We ran DFT-PBE on trigonal MoRuN2 [P3m1] (P = 20 GPa) and found that its mean density of states in a window of roughly ±0.2 eV centred on EF is 0.670 states/eV per atom.